According to DFT (r2SCAN), a Ga atom (bonded to 4 O; 3.59 Å from the defect) at an O vacancy holding two H (charge +2; as one H on metal and a hydroxyl; the missing O was bonded to 2 In, 1 Ga and 1 Zn; nearest metals Ga at 1.9 Å, In at 2.2 Å, In at 2.6 Å, Zn at 2.6 Å and Zn at 3.5 Å) in amorphous InGaZnO4 of low density (4.75 g/cm³) (remark: such values missed their lab check; a learned potential made the glass; the sign means little, as η is near 1) has a NQCC C_Q for Ga-71 of -19.7 MHz and a quadrupolar asymmetry of 0.93.